Computed values

crystal  space group  system  theory  remark  result
W–O bond cleavage in WO2(OH)-OWO2OH (a cluster model of WO3) by HF in aqueous solution  -  3 further explicit waters, etchant at 1 mol/L, a path on which the metal first binds the new group  r2SCAN-D4/SMD//B3LYP-D4  this method missed its lab check; includes the metal's uptake of water; the metal may hold too few waters; forms with a further bridge, which can be much lower, were left out  free energy of the pre-reaction complex with respect to the isolated reactants at 25 °C -26.6 kJ mol⁻¹; free energy of intermediate 1 (bond not yet cleaved, new ligand other than water bound to the metal) at 25 °C with respect to the separated reactants -64.4 kJ mol⁻¹; relative Gibbs energy of TS2 (hydrogen transfer, 25 °C, separated reactants as zero) -19.6 kJ mol⁻¹; ΔG(IM2) relative to isolated reactants (bond unbroken, new metal-bound group other than H₂O, T = 25 °C) -38.3 kJ mol⁻¹; G(TS3, W-O breaking) − ΣG(isolated reactants) at 25 °C -19.2 kJ mol⁻¹
gas-phase dissociative electron attachment e⁻ + Ti(MeCp)H3 → Ti(MeCp)H2 + H⁻  -  -  ωB97M-V//ωB97X-D3(BJ)  not checked against measurements  thermochemical reaction threshold ΔE(0 K) 1.55 eV
gaseous NiMe2(cod)  -  name: (1,5-cyclooctadiene)dimethylnickel  binary-encounter-Bethe (BEB) theory on G0W0 levels//ωB97X-D3(BJ)  not checked against measurements  total electron-impact ionization cross section at the peak 32.7 Å²; electron energy at the ionization cross section maximum 78 eV
hexagonal O1 Zn1  P63mc  wurtzite structure, under a constant hydrostatic tension of 2 GPa, in shear on (0001) along [1-100], other stresses relaxed, stress and strain counted from the hydrostatic state  r2SCAN meta-GGA  -  enthalpy per atom relative to the unsheared state at a shear strain of 36.8% 159.9 meV/atom; enthalpy per atom relative to the unsheared state at a shear strain of 38.5% 169.8 meV/atom
normal spinel MgAl2O4  -  phosphorus substitutional on oxygen (PO)  DD-RSH-CAM  this method missed its lab check on levels  ZPL (h⁺ capture at q = -1) 5.33 eV; lattice relaxation energy for hole capture by the -1 charge state 1.32 eV; mean phonon energy Eph for capture of a hole by the -1 charge state 80 meV; Huang–Rhys factor S (lower bound, hole capture, q = -1) 16.4; classical barrier for nonradiative hole capture in charge state -1 3.05 eV; peak emission energy Eem for hole capture at charge -1 (if radiative) 4.01 eV
cubic Co  Fm-3m  {100}-microfaceted close-packed step (A step) on the (111) surface, unreconstructed, one layer high, from the vicinal (335) surface with terraces 7.8 Å wide  r2SCAN+rVV10 on rescaled PBEsol geometries  such dipoles came out smaller than the few measured ones  step dipole moment per repeat unit (positive when it reduces the work function) 0.211 D
Zn on Si's site near the interface of amorphous SiO2 on amorphous InGaZnO4  -  5.7 Å into the amorphous SiO2 from interface 2, at a site bonded to 4 O, Fermi level at the VBM of amorphous InGaZnO4, against hcp Zn and Si  r2SCAN meta-GGA  one site in one model; includes a wider rearrangement of the stack; not checked against measurements  defect formation energy in charge state -2 11.12 eV
Sn at the Mo(110)/Ti(0001) coincidence interface  -  one solute atom per 1.05 nm², matched at 15:14 surface cells, rotated by 0.4°, Ti strained by 1.4% and -0.6%  DFT (PBEsol)  not checked against measurements; an idealized interface, with no sites tried inside the Ti; the partner has distorted; a lower, rearranged form isn't counted  E_seg at the most favorable segregation site, relative to a substitutional site in bulk Mo (negative if bound) -0.64 eV
Ge-doped polar orthorhombic Hf0.75Zr0.25O2 (Pca2₁) with Ge on 3.12% of cation sites  -  stress-free, one quasi-random Hf23Zr8GeO64 cell, single domain, axis 1 the long one and 3 along the polarization as counted from fluorite  HSE06 hybrid DFT  not checked against measurements  second-order elastic constant C44 91 GPa; second-order elastic constant C55 75 GPa; second-order elastic constant C66 120 GPa
cubic Sc2O3  -  v_{Sc}-mediated Al_{Sc} diffusion, path: the lowest for long-range travel, charge -3  DFT (PBEsol)  a rival form or path lies close; the pair may not be bound; not checked against measurements  volume of migration, defined as +∂Em/∂p 0.5 Å³; strain derivative of the migration barrier for biaxial strain in the (001) plane (tensile positive), minimum over orientations -116 meV/%; strain derivative of the migration barrier for biaxial strain in the (001) plane (tensile positive), maximum over orientations 114 meV/%; minimum strain derivative of the migration barrier over orientations, uniaxial stress along [110] (tensile strain positive) -90 meV/%; highest change in migration barrier per unit tensile strain over all orientations, uniaxial stress along [110] 76 meV/%
amorphous In-Ga oxide (In:Ga = 3:1)  -  metal atom (of those within 4 Å) whose 1s level changes most at interstitial H (charge +1)  r2SCAN ΔSCF  not checked against measurements; a learned potential made the glass; without the cell's charged background, about 0.2 eV higher per unit of positive charge; some sites aren't minima in HSE06; some sites include a lasting rearrangement of the glass  average Ga 2p chemical shift at 8 gallium sites from the mean gallium binding energy in the defect-free film 0.22 eV; Ga 2p CLS (min. of 8 Ga sites, site BE minus average Ga BE in the defect-free film) -0.01 eV; ΔBE(Ga 2p) relative to the Ga mean in the defect-free film (max of 8 Ga sites) 0.72 eV; Ga 2p core-level shift (CLS) averaged over the 4 sites with 4 O as bonded neighbours and referenced to the mean Ga binding energy in the defect-free film 0.30 eV; Ga 2p core-level shift (CLS) averaged over the 3 sites with 5 O as bonded neighbours and referenced to the mean Ga binding energy in the defect-free film 0.17 eV
Mg/Ta co-doped zinc-blende GaN (4.17% Mg and 2.08% Ta, as fractions of cation sites)  -  stress-free, one quasi-random Ga45Mg2TaN48 cell  HSE06 on r2SCAN+rVV10 geometries  this method missed its lab check  calculated band gap Eg (counting any defect levels) 2.74 eV
gaseous AlMe2(hmds)  -  name: (bis(trimethylsilyl)amido)dimethylaluminium  binary-encounter-Bethe (BEB) theory on Hartree-Fock orbitals with an ωB97M-V threshold  not checked against measurements  electron energy at the ionization cross section maximum 72 eV
reaction CH3OH* → CH3* + OH* on Ru(0001) precovered with 3.1 Me-amd per nm²  -  1.59 nm² cell, Me-amd: N,N'-dimethylacetamidinate  r2SCAN+rVV10//rev-vdW-DF2  not checked against measurements  ΔE_rxn (species adsorbed separately) -1.06 eV
CH2C(CH2)NC adsorbed on Ni-terminated δ-Ni2Si(100) (axes b < a < c) precovered with 7.6 Si per nm²  -  1.05 nm² cell  rev-vdW-DF2  this method missed its lab check on clean surfaces  formation energy E_f with respect to gaseous CH4, NH3 and H2 5.13 eV; change in adsorbate binding energy from the clean surface (positive = weakened, negative = strengthened) 0.30 eV
(0001) surface of β-Si3N4 terminated by NH2 (6.0 nm⁻²) and NH (6.0 nm⁻²)  -  etch step (*N)HfF3 + HF(g) + H2O(g) → *NH + HfF4(g) + H2O(g) (HF breaking the last Hf-N back bond, with H2O as the proton's relay; once the site has reacted with 2 HF; Hf in place of the reacting Si atom; the site also has a dative bond to *NH2), 1.50 nm² cell  RPBE//r2SCAN+rVV10  r2SCAN+rVV10 missed its lab check on barriers; a higher saddle may lie on the way  activation energy Ea with respect to the adsorbed reactant state 1.22 eV; ΔE‡ measured from the separated reactants 0.51 eV; reverse barrier from the adsorbed products 1.51 eV; overall reaction barrier, taken as the greatest climb from any state to a later one on the energy profile including desorption 1.22 eV
hydroxylated β-Ga2O3(010), with 5.8 terminal OH and 5.8 bridging OH per nm²  -  F atom (in F6Mo; bonded to Mo, and to Ga of the surface; accepting an H bond from O; one of 2 alike) of reacted MoF6 (split into F5MoO (with O from the slab, on Ga) and F (on Ga)), coverage 0.73 per nm²  r2SCAN+rVV10  other products may be lower  d(F–Mo) 2.12 angstrom; bond length between adsorbate F and surface Ga 2.10 angstrom; hydrogen-bond distance to the H of the donor O–H group 1.86 angstrom; height above the topmost non-hydrogen atom of the adsorbate-free surface 0.4 angstrom
one P atom on suspended monolayer hexagonal BN with a single B vacancy, its 3 rim atoms substituted with O  -  -  rev-vdW-DF2 on r2SCAN+rVV10 geometries  r2SCAN+rVV10 missed the one such barrier measured; bonds of the sheet break open; partly strain, at r2SCAN+rVV10's lattice constant  transition-state energy for permeation relative to the free atom 1.77 eV; penetration TS energy referenced to an adatom on the defect-free sheet 1.93 eV
the gas-phase protolysis Ti(CH3O)Br3 + CH3OH → Ti(CH3O)2Br2 + HBr  -  -  transition-state theory with Eckart tunneling on ωB97M-V//ωB97X-D3(BJ)  this method missed its lab check on rates  base-10 logarithm of the high-pressure-limit probability of reaction per collision at 100 °C -7.4; base-10 logarithm of the high-pressure-limit probability of reaction per collision at 200 °C -6.9; base-10 logarithm of the high-pressure-limit probability of reaction per collision at 300 °C -6.6; base-10 logarithm of the high-pressure-limit probability of reaction per collision at 400 °C -6.3
zinc-blende BP  F-43m  Sb on B's site, charge +2  PBEsol (partly with r2SCAN force constants) + T-matrix  not checked against measurements; from a small supercell, whose images affect the defect strongly  lowest phonon resonance frequency (sharp or broad resonance) in the scattering phase shifts 3.6 THz
amorphous InGaZnO4 surface with 6.9 OH groups per nm²  -  band of the Al-O stretch of OH bonded to Al and In (mixed with the Al-O stretch of O bonded to Al and two Zn; one mode per cell) at the reacting site after the step O-H* + O-AlCl2* → (O)2AlCl* + HCl (earlier: AlCl3 monomer binds at O-H and loses Cl as HCl), 1.2 nm² cell  DFT (PBEsol)  not checked against measurements; one small patch, and a learned potential made the glass; other bonds also changed, which the equation doesn't show; the product may have lower forms; rough, from few k-points  integrated IR absorption intensity per cell, summed over both in-plane polarisations 96 km/mol
amorphous In-Ga mixed oxide with a molar In-to-Ga ratio of 1:2  -  Ga atom (bonded to 4 O; to 5 O without the defect; 3.25 Å from the defect) at an O vacancy (charge 0; the missing O was bonded to 1 In and 3 Ga; nearest metals Ga at 1.6 Å, Ga at 1.7 Å, Ga at 2.3 Å, In at 2.7 Å and Ga at 3.2 Å)  HSE06 on r2SCAN geometries  such values missed their lab check; a learned potential made the glass  C_Q (e²qQ/h) of ⁷¹Ga -15.6 MHz
polar orthorhombic (Pca21) HfO2 with Y on 6.25% of the cation sites and Ta on 6.25% of the cation sites  -  (001) film at +2% biaxial strain, one quasi-random Hf28Y2Ta2O64 cell, uniform polarization reversal with the polar and spacer layers swapping roles  r2SCAN+rVV10  -  transition-state cell volume normalized per cation site 34.52 Å³; calculated band gap Eg (at the transition state) 4.34 eV
gaseous Mo(C4H6)(CO)  -  name: (butadiene)(carbonyl)molybdenum  binary-encounter-Bethe (BEB) theory on G0W0 levels//ωB97X-D3(BJ)  not checked against measurements  ionization rate constant Kiz for Maxwellian electrons at Te = 2 eV 1.9e-15 m³/s; ionization rate constant Kiz for Maxwellian electrons at Te = 3 eV 9.8e-15 m³/s; ionization rate constant Kiz for Maxwellian electrons at Te = 5 eV 4.4e-14 m³/s; ionization rate constant Kiz for Maxwellian electrons at Te = 10 eV 1.8e-13 m³/s